First-principles data

| compound | symmetry | theory | E<sub>form</sub> [eV atom⁻¹] |
|---|---|---|---|
| triclinic Zr<sub>3</sub>Se<sub>5</sub> | P-1, no. 2 | r²SCAN+rVV10 | -1.6 |
| ScZn2Ga | Cm | r2SCAN | -0.5 |